Computed values

PET-OMat-S (machine-learned potential) predicts that W2Ir3Co3 (P-6m2) has a formation energy per atom of -0.23 eV atom⁻¹. DFT (PBEsol) predicts that IrRu7 (Fm-3m) has a formation energy per atom of 0.07 eV atom⁻¹. DFT (PBEsol) gives Ti2CrN (R3m) a formation energy per atom of -0.81 eV atom⁻¹. DFT (r2SCAN) gives AgGa2PSe2 (I-4m2) a formation energy per atom of -0.51 eV atom⁻¹. DFT (PBEsol) gives Ba3SrFe2O6 (C2) a formation energy per atom of -2.23 eV atom⁻¹. PET-MAD-S 1.6 (machine-learned potential) gives CdSnZn2Te4 (I-4) a formation energy per atom of -0.39 eV atom⁻¹. MS2 predicts that Na3VSSe3 (R3m) (remark: doubtful: it includes the strain energy of another functional's geometry) has a formation energy per atom of -0.95 eV atom⁻¹. DFT (PBEsol) gives CaAl2Bi2 (R-3m) a formation energy per atom of -0.23 eV atom⁻¹. mBEEF gives SrOsFeS6 (P-31m) (remark: doubtful: it includes the strain energy of another functional's geometry) a formation energy per atom of -0.40 eV atom⁻¹. SevenNet-l3i5 (machine-learned potential) gives Mg3LaPr2Ag3 (Amm2) a formation energy per atom of -0.27 eV atom⁻¹. PET-MAD-S 1.6 (machine-learned potential) gives Pd5Cu3 (I4mm) a formation energy per atom of -0.08 eV atom⁻¹. GAM gives GaAlNBi (Pmn21) (remark: doubtful: it includes the strain energy of another functional's geometry) a formation energy per atom of 0.34 eV atom⁻¹. DFT (r2SCAN) gives B2Al2P3Sb (Cm) a formation energy per atom of -0.25 eV atom⁻¹. rVV10 gives FeTeMoO6 (P21212) (remark: not the ground state) a formation energy per atom of -1.57 eV atom⁻¹. MACE-MPA-0 (machine-learned potential) predicts that monoclinic wolframite ScNbO4 has a formation energy per atom of -3.19 eV atom⁻¹. DFT (PBEsol) predicts that ScAg2GaS4 (C2) (C2-type ordering) has a formation energy per atom of -0.81 eV atom⁻¹. GAM predicts that W2Fe3As (P63/mmc) (remark: doubtful: it includes the strain energy of another functional's geometry) has a formation energy per atom of 0.05 eV atom⁻¹. RPA@PBEsol gives LiCo2Si (Fm-3m) (remark: doubtful: it includes the strain energy of another functional's geometry) a formation energy per atom of -0.30 eV atom⁻¹. MACE-MPA-0 (machine-learned potential) gives LaO2 (Fm-3m) a formation energy per atom of -2.86 eV atom⁻¹. DFT (r2SCAN) predicts that ZrTi5N8 (Cmmm) has a formation energy per atom of -1.50 eV atom⁻¹. SevenNet-l3i5 (machine-learned potential) gives Au2InGaSe2Te2 (C2) a formation energy per atom of -0.27 eV atom⁻¹. DFT (PBEsol) gives SrCu (P63/mmc) a formation energy per atom of -0.07 eV atom⁻¹. hybrid DFT (HSE06) gives Gd6As2P3Te (C2/m) a formation energy per atom of -1.74 eV atom⁻¹. hybrid DFT (HSE06) gives Ge4Te3Se (Pm-3m) a formation energy per atom of -0.03 eV atom⁻¹.